Simulation summary

r2SCAN gives In-doped Ru(0001)/bcc Ta(110) coincidence interface (1 solute per 0.76 nm², 6:5 surface unit cell match, twist angle 19.5°, Ta strain 0.2% and -1.8%) (remark: not checked against measurements; an idealized interface, with no sites tried inside the Ta; the conductor would break within itself first) a free-surface segregation energy from a substitutional site in bulk Ru (negative if bound) (solute on the Ta fracture surface) of -1.56 eV.
r2SCAN predicts that the Hf atom at the [1-210]-axis symmetric tilt grain boundary on the (10-12) plane of hcp Ru (1 solute atom per 0.69 nm²) (remark: not checked against measurements) has a free-surface segregation energy from a substitutional site in bulk Ru (negative if bound) (solute left where the cleavage finds it) of -0.99 eV.